hafnium zirconate (HfZrO4) (space group Pc, No. 7), W at the Hf position next to a missing O atom (WHf–VO), ordered phase of the alloy, minimum-energy defect configuration at each q by HSE06 hybrid DFT (remark: the spin is unsure; the supercell may bias an open shell's anisotropy; its two charges lie on unlike sites or axes; it may have changed its form; not checked against measurements) → (+3/+2) charge transition level above the VBM at +2% biaxial strain in the (001) plane 3.410 eV